DFT-LDA predicts that AgSr5 (space group P4/mmm) has a lowest optical phonon frequency at Γ (imaginary shown as negative) of 41.08 cm^-1.
HSEsol+SOC predicts that krypton difluoride (KrF2) (space group Fm-3m) (under an applied pressure of 4 GPa) (remark: doubtful: it includes the strain energy of another functional's geometry) has a ΔH relative to I4/mmm of 1171 meV atom⁻¹.